{"compound": "cubic CaMg3F8", "space_group": "Pm-3m, #221", "method": "LDA", "remark": "doubtful: it includes the strain energy of another functional's geometry", "alloy formation enthalpy from the Fm-3m parent compounds CaF2 and MgF2 [meV per atom]": 35.44}
{"compound": "Y6MoSb2", "space_group": "P-62m", "system": "(10-10) surface, 14.0 Å film", "method": "LDA", "D(E) averaged from about 0.2 eV below to about 0.2 eV above EF [states/eV per atom]": 0.868}
{"compound": "rhombohedral InAlTe3", "space_group": "R3m, #160", "system": "two-dimensional structure, 2 layers", "method": "optB86b-vdW", "D(E) averaged from about 0.2 eV below to about 0.2 eV above EF [states/eV per atom]": 0.384}
{"compound": "KSmPdO3", "space_group": "C2/m", "system": "(100) surface, 6.3 Å film", "method": "HSE", "IP [eV]": 4.0}